Computed values

According to r2SCAN+SOC, electrons in Cs2RbBiF6 in Fm-3m (remark: The electrons are so heavy that they may hop rather than move in bands, which the calculation assumes) has an absolute Seebeck coefficient S(T = 900 K) at doping level N = 1e+18 cm⁻³ of -792 μV/K, an absolute Seebeck coefficient S(T = 900 K) at doping level N = 1e+19 cm⁻³ of -593 μV/K, an absolute Seebeck coefficient S(T = 900 K) at doping level N = 1e+20 cm⁻³ of -394 μV/K and an absolute Seebeck coefficient S(T = 900 K) at doping level N = 1e+21 cm⁻³ of -186 μV/K. At the r2SCAN+SOC level, electrons in MgZnSe2 in Cm shows an absolute Seebeck coefficient S(T = 900 K) at doping level N = 1e+18 cm⁻³ of -419 μV/K, an absolute Seebeck coefficient S(T = 900 K) at doping level N = 1e+19 cm⁻³ of -228 μV/K and an absolute Seebeck coefficient S(T = 900 K) at doping level N = 1e+20 cm⁻³ of -82 μV/K. According to r2SCAN+SOC, hole carriers in ordered Cd0.5Zn0.5S in Pna21 has an absolute Seebeck coefficient S(T = 900 K) at doping level N = 1e+18 cm⁻³ of 734 μV/K, an absolute Seebeck coefficient S(T = 900 K) at doping level N = 1e+19 cm⁻³ of 536 μV/K, an absolute Seebeck coefficient S(T = 900 K) at doping level N = 1e+20 cm⁻³ of 340 μV/K and an absolute Seebeck coefficient S(T = 900 K) at doping level N = 1e+21 cm⁻³ of 156 μV/K. According to HSE06+SOC, holes in MgCdTe2 in I-42d has an absolute Seebeck coefficient S(T = 900 K) at doping level N = 1e+18 cm⁻³ of 659 μV/K, an absolute Seebeck coefficient S(T = 900 K) at doping level N = 1e+19 cm⁻³ of 461 μV/K, an absolute Seebeck coefficient S(T = 900 K) at doping level N = 1e+20 cm⁻³ of 268 μV/K and an absolute Seebeck coefficient S(T = 900 K) at doping level N = 1e+21 cm⁻³ of 109 μV/K.